Simulation summary

| compound | space group | system | method | remark | result |
|---|---|---|---|---|---|
| F-terminated amorphous SiO2 (4.1 F nm⁻²) | - | C atom (bonded to 3 H and N; one of 2 alike) of intact adsorbed HNMe2, θ = 0.69 nm⁻² | r²SCAN ΔSCF on r²SCAN+rVV10 geometries | not checked against measurements; one small patch, and a learned potential made the glass; the surface is metastable, as it has a lower form | core-level C 1s binding-energy shift relative to C bonded to 3 H and N in gaseous HNMe2 0.93 eV; initial-state part of the C 1s shift (relative to C bonded to 3 H and N in gaseous HNMe2) 1.76 eV; final-state (screening) part of the C 1s shift (relative to C bonded to 3 H and N in gaseous HNMe2) -0.83 eV |
| F-terminated amorphous Al2O3 (7.2 F nm⁻²) | - | C atom (bonded to 3 H and Si; one of 3 alike) of intact adsorbed SiHMe3, θ = 0.90 nm⁻² | PBEsol ΔSCF on r²SCAN+rVV10 geometries | not checked against measurements; one small patch, and a learned potential made the glass; the surface is metastable, as it has a lower form | core-level C 1s binding-energy shift (relative to C bonded to 3 H and Si in gaseous SiHMe3) 0.33 eV |
| bare W(110) | - | C atom (in C3NiO3; bonded to O and Ni, and to 3 W of the surface; one of 2 alike) of the adsorbed product of the step Ni(CO)4 → Ni(CO)3* + CO*, coverage 0.88 per nm² | RPBE ΔSCF on r²SCAN+rVV10 geometries | not checked against measurements; the product may have lower forms | C 1s BE shift (adsorbate-free surface WF added, ref. C bound to O and Ni in Ni(CO)4 gas) -4.34 eV |
| hydroxylated monoclinic ZrO2(-111), with 4.5 bridging OH per nm² | - | C atom (bonded to 2 H and 2 C; one of 2 alike) of intact adsorbed BuNH2, coverage 0.75 per nm² | PBEsol ΔSCF on r²SCAN+rVV10 geometries | not checked against measurements; a bond of the surface opens | core-level C 1s binding-energy shift (relative to C bonded to 2 H and 2 C in gaseous BuNH2, a mean over 2 such atoms) -0.85 eV |
| clean Mo(110) surface | - | C atom (in C14H20HfO; bonded to H, 2 C and Hf, and to Mo of the surface) of reacted Hf(MeCp)2Me(OMe) (rearranged), θ = 0.65 nm⁻² | RPBE ΔSCF on r²SCAN+rVV10 geometries | not checked against measurements; other products may be lower | core-level C 1s binding-energy shift (relative to C bonded to H, 2 C and Hf in gaseous Hf(MeCp)2Me(OMe), a mean over 4 such atoms, after adding the adsorbate-free surface's work function) -0.77 eV |
| bare Ir(111) | - | C atom (bonded to H and 2 C, and to Ir of the surface; C-C 1.48 to 1.51 Å, C-surface Ir 2.10 Å; one of 3 alike) of intact adsorbed RuCp2, coverage 0.98 per nm² | PBEsol ΔSCF on r²SCAN+rVV10 geometries | not checked against measurements; partly dissociated, with a bond stretched by over 18%; at best metastable, as a reacted form is lower | work-function-corrected C 1s BE shift (adsorbate-free surface Φ added) relative to C bonded to H, 2 C and Ru in gas-phase Ru(C5H5)2 -0.76 eV |
| clean Cu(100) surface | - | C atom (bonded to O and 2 C, and to Cu of the surface; one of 2 alike) of intact adsorbed acetylacetone (enol), θ = 0.99 nm⁻² | PBEsol ΔSCF on r²SCAN+rVV10 geometries | not checked against measurements | core-level C 1s binding-energy shift (relative to C bonded to O and 2 C in gaseous Hacac, C-O 1.25 Å, C-C 1.43 to 1.50 Å, after adding the adsorbate-free surface's work function) -2.96 eV |
| clean NiSi(010) slab (Miller indices referred to the Pnma cell with b shortest) | - | C atom (bonded to 3 C and N; C-C 1.52 to 1.53 Å, C-N 1.53 Å) of intact adsorbed SiH2(NHtBu)2, θ = 0.44 nm⁻² | PBEsol ΔSCF on r²SCAN+rVV10 geometries | not checked against measurements; the thin slab distorts; the surface is metastable, as it has a lower form | core-level C 1s binding-energy shift (relative to C bonded to N and 3 C in gaseous SiH2(NHtBu)2, after adding the adsorbate-free surface's work function) -0.12 eV |
| SiO2 on 4H-SiC(1-100) | - | C atom (bonded to 4 Si at 1.86 to 1.95 Å; 3.1 Å from the defect's centre; 3.7 Å into the 4H-SiC from the interface) at a C vacancy (charge +2; 5.6 Å into the 4H-SiC from the interface) in a stack | HSE06 ΔSCF | atoms' shifts narrowly missed their lab check; one small model of the interface | C 1s core-level shift relative to the mean binding energy inside defect-free 4H-SiC 1.01 eV |
| β-Si3N4(0001) slab terminated by 6.0 NH2 and 6.0 NH per square nanometer of surface | - | C atom (in a molecule with no bond to the surface; bonded to 2 O and C) of intact adsorbed EtCOOH, θ = 0.67 nm⁻² | HSE06 ΔSCF on r²SCAN+rVV10 geometries | not checked against measurements; less sure, as electrons probably drifted into a level that the hole pulls down | core-level C 1s binding-energy shift relative to C bonded to 2 O and C in gaseous EtCOOH -2.27 eV |
| fluorinated w-ZnO(10-10), 11.9 F nm⁻² | - | C atom (in C5H7O2; bonded to H and 2 C) of reacted acetylacetone (enol) (split into C5H7O2 (on Zn) and H (on O)), θ = 0.75 nm⁻² | HSE06 ΔSCF on r²SCAN+rVV10 geometries | not checked against measurements; the surface is metastable, as it has a lower form; other products may be lower | ΔEB(C 1s) relative to gas-phase acacH (C bonded to H and 2 C) 0.41 eV |
| fluorinated (001) surface of monoclinic HfO2 with a bridging F coverage of 7.6 nm⁻² | - | C atom (bonded to 3 H and Si, and to Hf of the surface) of intact adsorbed SiMe3(NHSiMe3), θ = 0.95 nm⁻² | r²SCAN ΔSCF on r²SCAN+rVV10 geometries | not checked against measurements; one of several forms of this termination; the surface is metastable, as it has a lower form | core-level C 1s binding-energy shift (relative to C bonded to 3 H and Si in gaseous SiMe3(NHSiMe3)) -0.03 eV; initial-state part of the C 1s shift (relative to C bonded to 3 H and Si in gaseous SiMe3(NHSiMe3)) 1.25 eV; final-state (screening) part of the C 1s shift (relative to C bonded to 3 H and Si in gaseous SiMe3(NHSiMe3)) -1.28 eV |
| bare Ru(0001) | - | C atom (bonded to H and 2 C, and to 3 Ru of the surface) of intact adsorbed HfCp2Me2, coverage 0.99 per nm² | PBEsol ΔSCF on r²SCAN+rVV10 geometries | not checked against measurements; partly dissociated, with a bond stretched by over 18% | core-level C 1s binding-energy shift (relative to C bonded to H, 2 C and Hf in gaseous HfCp2Me2, after adding the adsorbate-free surface's work function) -0.05 eV |
| gaseous tert-butanethiol (tBuSH) | - | C atom (bonded to 3 H and C; one of 3 alike), free molecule | CCSD(T) with a fixed core hole on r²SCAN+rVV10 geometries | - | C 1s BE shift from C with 4 bonded H neighbors in CH4 vapor -0.22 eV |
| bare (100) face of TiN | - | C atom (in C6H18HfN3; bonded to 3 H and N; one of 6 alike) of the adsorbed product of the step Hf(NMe2)4 → Hf(NMe2)3* + NMe2*, θ = 0.86 nm⁻² | PBEsol ΔSCF on r²SCAN+rVV10 geometries | not checked against measurements; the program warned about the relaxation's electronic state; the product may have lower forms; the hole is probably overscreened in this small cell | core-level C 1s binding-energy shift (relative to C bonded to 3 H and N in gaseous Hf(NMe2)4, a mean over 8 such atoms, after adding the adsorbate-free surface's work function) -1.49 eV |
| 4H-SiC | P6_3mc | S–Mg defect pair (S_C–Mg_Si), 4H polytype, charge 0, on the Si site with 4 C at 1.88 to 1.89 Å and the C site with 4 Si at 1.89 Å, atom: C with 3 Si at 1.81 to 1.83 Å and 1 Mg at 2.03 Å, 2.0 Å from the defect | r²SCAN ΔSCF | such values missed their lab check | C 1s binding energy shift with respect to the corresponding site in the pristine bulk -1.29 eV; C 1s core-level shift with respect to the site-averaged pristine bulk value -1.32 eV; C 1s BE shift due to initial-state effects, relative to the same lattice site in the pristine bulk -1.29 eV; final-state relaxation contribution to the C 1s BE shift from the perfect-lattice value at the same site 0.00 eV |
| hydroxyl-terminated hexagonal La2O3(0001) with a surface OH density of 10.0 nm⁻² | - | C atom (in C8H20N2OTa; bonded to 3 H and C; one of 5 alike) of the adsorbed product of the step O-Ta(NtBu)(NEt2)2* + H2O → O-Ta(NtBu)(NEt2)(OH)* + HNEt2 (earlier: Ta(NtBu)(NEt2)3 binds at O-H and loses NEt2 as HNEt2), θ = 0.83 nm⁻² | PBEsol ΔSCF on r²SCAN+rVV10 geometries | not checked against measurements; one of several forms of this termination; the surface is metastable, as it has a lower form; the product may have lower forms; a little less sure, as it converged slowly | core-level C 1s binding-energy shift (relative to C bonded to 3 H and C in gaseous Ta(NtBu)(NEt2)3, C-C 1.53 Å) -1.39 eV |
| bare bixbyite In2O3(111) | - | C atom (bonded to 3 H and C) of intact adsorbed EtSH, coverage 0.56 per nm² | PBEsol ΔSCF on r²SCAN+rVV10 geometries | not checked against measurements; at best metastable, as a reacted form is lower | C 1s binding energy shift relative to C bonded to 3 H and C in gas-phase ethanethiol -0.38 eV |